Computed values

| Formula | Case | Method | Remark | Result |
|---|---|---|---|---|
| interstitial H in amorphous In-Sb-O with an In/Sb atomic ratio of 5/1 | site-averaged | HSE06 | a learned potential made the glass; not checked against measurements; leaves out levels buried in the valence band, so may be too shallow; some of its traps are shallow in r2SCAN, and may ionise in a larger cell | occupied defect-level position referred to E_CBM (Kohn-Sham), q = -1, as a hydroxyl beside two trapped electrons -0.72 eV |
| interstitial H in amorphous In-Sn-O with an In/Sn atomic ratio of 1/1 | site-averaged | HSE06 | a learned potential made the glass; not checked against measurements; leaves out levels buried in the valence band, so may be too shallow; some of its traps are shallow in r2SCAN, and may ionise in a larger cell | occupied defect-level position referred to E_CBM (Kohn-Sham), q = -1, as a hydroxyl beside two trapped electrons -0.60 eV |
| oxygen vacancy in amorphous mixed In–W oxide, metal ratio In:W = 5:1 | site-averaged | r²SCAN | a learned potential made the glass; probably too shallow; leaves out levels buried in the valence band, so may be too shallow | filled KS defect level referenced to the conduction-band minimum, charge 0 -1.02 eV |
| interstitial H in amorphous In-Ti-O with an In/Ti atomic ratio of 5/1 | site-averaged | DD-PBE0 | a learned potential made the glass; not checked against measurements; leaves out levels buried in the valence band, so may be too shallow; some of its traps are shallow in r2SCAN, and may ionise in a larger cell | occupied defect-level position referred to E_CBM (Kohn-Sham), q = -1, as a hydroxyl beside two trapped electrons -1.60 eV |
| interstitial H in amorphous In-Ge-O with an In/Ge atomic ratio of 5/1 | site-averaged | r²SCAN | a learned potential made the glass; not checked against measurements; leaves out levels buried in the valence band, so may be too shallow; some of its traps are shallow in r2SCAN, and may ionise in a larger cell | occupied defect-level position referred to E_CBM (Kohn-Sham), q = -1, as a hydroxyl beside two trapped electrons -0.38 eV |
| interstitial H in amorphous In-Sc oxide (In:Sc = 5:1) | mean over sites | HSE06 (relaxed in HSE06) | a learned potential made the glass; not checked against measurements; leaves out levels buried in the valence band, so may be too shallow; some of its traps are shallow in r2SCAN, and may ionise in a larger cell | occupied defect-level position referred to E_CBM (Kohn-Sham), q = -1, as a hydroxyl beside two trapped electrons -0.96 eV |
| H interstitial in 1:2:4 (Ga:Sn:Zn) amorphous Ga-Sn-Zn oxide | site-averaged | DD-PBE0 | a learned potential made the glass; not checked against measurements; leaves out levels buried in the valence band, so may be too shallow | occupied defect-level position referred to E_CBM (Kohn-Sham), q = -1, as a hydroxyl beside two trapped electrons -2.07 eV |
| oxygen vacancy (V_O) in amorphous indium tin zinc oxide with In:Sn:Zn = 3:1:2 | site-averaged | DD-PBE0 | a learned potential made the glass; leaves out levels buried in the valence band, so may be too shallow; some of its traps are shallow in r2SCAN, and may ionise in a larger cell | filled KS defect level referenced to the conduction-band minimum, charge 0 -1.53 eV |
| V_OH defect (one H inside an O vacancy) in a-In-Sn-Zn-O with In:Sn:Zn = 1:1:1 | site-averaged | r²SCAN | a learned potential made the glass; not checked against measurements; leaves out levels buried in the valence band, so may be too shallow; some of its traps are shallow in r2SCAN, and may ionise in a larger cell | filled KS defect level referenced to the conduction-band minimum, charge -1 -0.05 eV |